First-principles data

DFT (PBE) predicts that TiFeO3 (space group #63) (remark: doubtful: it includes the strain energy of another functional's geometry) has a formation enthalpy of -2.19 eV atom⁻¹. When TiFeO3 (ilmenite, R-3) is measured, the formation enthalpy is -288.5 kcal/mol.